Simulation summary

| Compound | Space group | System | Method | Remark | Result |
|---|---|---|---|---|---|
| Al on Ga's site with added H near the interface of amorphous Al2O3 on β-Ga2O3(-201) | - | 2.3 Å into the β-Ga2O3 from interface 1 | DFT-r2SCAN | one site in one model; its depth differs with its charge; not checked against measurements | binding energy (positive if bound) relative to a free H atom (Fermi level at the VBM of β-Ga2O3) 4.50 eV; binding energy (positive if bound) relative to a free H atom (Fermi level at mid-gap of β-Ga2O3) 2.99 eV; binding energy (positive if bound) relative to a free H atom (Fermi level at the CBM of β-Ga2O3) 1.48 eV |
| short-circuited MoSi₂(110)/wurtzite Al₀.₈₆Sc₀.₁₄N(0001)/MoSi₂(110) capacitor | - | 8 cation planes thick, ordered alloy with zigzag chains of the rarer cation, tetragonal MoSi2 strained to fit the film, abrupt single-domain model, planes counted from the interface that the polarization points away from | r2SCAN+rVV10 | not checked against measurements; the electrode is strained by up to 7.5%; an electrode reconstructed | density of states at the Fermi level in cation plane 7 0.0094 per eV per cation; density of states at the Fermi level in cation plane 8 0.032 per eV per cation |
| B-Nb₂O₅ | C2/c | Au_Nb | DFT-HSE06 | spin-orbit coupling matters here, and is left out; less sure for a partly filled d or f shell; the host's gap is unsure | transition level above valence band (0/-2) 1.91 eV; transition level below conduction band (0/-2) 2.18 eV; transition level above valence band (-2/-3) 2.93 eV; transition level below conduction band (-2/-3) 1.15 eV; transition level above valence band (-3/-4) 3.18 eV; transition level below conduction band (-3/-4) 0.91 eV |
| amorphous HfO2 with 6.7 F per nm² | - | surface O atom (bonded to O and 3 Hf; 4.7 Å below the adsorbate-free surface's top heavy atom; one of 2 alike) beside reacted ClF3 (split into ClF2 (on Hf) and F (on Hf)), coverage 0.84 per nm² | r2SCAN on r2SCAN+rVV10 geometries | one small patch, and a learned potential made the glass; the surface is metastable, as it has a lower form; other products may be lower | Bader charge of O (ground state) -0.69 e; range of the initial-state O 1s shifts over the like atoms (highest less lowest) 0.31 eV |
| Si-I | - | Niᵢ–S_Si, in its lowest form at each charge | DFT-HSE06 | - | relaxation volume (charge +1, Fermi level at the valence band top) 6.7 Å³; relaxation volume (charge +1, Fermi level at the conduction band bottom) 3.9 Å³; slope of the formation energy with tensile biaxial strain in the (001) plane (charge +1, Fermi level at the valence band top, minimum over orientations) -82 meV/%; slope of the formation energy with tensile biaxial strain in the (001) plane (charge +1, Fermi level at the valence band top, maximum over orientations) -8 meV/%; slope of the formation energy with tensile strain under uniaxial stress along [110] (charge +1, Fermi level at the valence band top, minimum over orientations) -86 meV/%; slope of the formation energy with tensile strain under uniaxial stress along [110] (charge +1, Fermi level at the valence band top, maximum over orientations) 13 meV/% |
| CHCC adsorbed on Al-terminated D023-ZrAl₃(110) | - | - | rev-vdW-DF2 | - | net Bader charge on the adsorbate -2.48 e; work function change on adsorption (one adsorbate per 1.47 nm²) 0.00 eV; highest harmonic wavenumber of the adsorbate 2946 cm-1 |
| pristine Mo(110) | - | band of the Co-C stretch of CH bonded to two C and Co (one mode per cell) at the reacting site after the step CoCp(CO)2 → Co(C5H5)(CO)* + CO*, 1.1 nm² cell | DFT-PBEsol | the product may have lower forms | mean length of the stretching bonds 2.071 Å |
| monoclinic ZrO₂ | P2₁/c | Ni_Zr, charge -2, spin 1, about C1 symmetry, nucleus: Zr with 7 O at 1.97 to 2.33 Å, 3.8 Å from the atom with the most spin | DFT-HSE06 | not checked against measurements | quadrupole coupling eQVzz/h of ⁹¹Zr -22.2 MHz; field-gradient asymmetry η 0.62 |
| bare Cu2O(111) | - | C atom (in C2F3O2; bonded to 3 F and C) of reacted CF3COOH (split into C2F3O2 (on Cu) and H (on O)), coverage 0.81 per nm² | r2SCAN on r2SCAN+rVV10 geometries | another termination may be more stable; the surface is metastable, as it has a lower form; includes a rearrangement of the slab; other products may be lower | Bader charge of C (ground state) 1.89 e |
| diffusion of Ti along the (112̄4)[11̄00] symmetric tilt GB in hcp Ru | - | - | DFT-r2SCAN | this method missed its lab check | migration barrier of the pair of substitutional Ti and a vacancy on Ru sites (along [1-100]) 2.20 eV; migration barrier of the pair of substitutional Ti and a vacancy on Ru sites (along [22-4-3]) 2.23 eV; migration barrier of the Ti interstitial or interstitialcy (along [1-100]) 1.75 eV; migration barrier of the Ti interstitial or interstitialcy (along [22-4-3]) 1.62 eV |
| bixbyite In₂O₃ | Ia3̄ | Se_O, net spin 0 μB at charge +6 and 1 μB at charge +5 | HISS + one-dimensional multiphonon theory with HSE06 coupling | it has rearranged away from the named sites; one charge is never the lowest (negative U); an unsure charge correction; one vibration describes it poorly; from an extrapolated curve; near or past the s-wave limit, so it only shows fast capture; such values missed their lab check badly, and real capture can be far faster | direct multiphonon capture cross-section at 300 K (electron capture at charge +6) 1.5e-13 cm² |
| cubic CaF₂ | Fm3̄m | La_Ca, net spin 1 μB at charge 0 and 0 μB at charge -1, in a metastable form at charge 0 | HISS | a lower electronic state was found; such values missed their lab check | vertical photoionization energy (electron release from charge -1) 2.48 eV; vertical emission energy if radiative (hole capture at charge -1) 8.12 eV |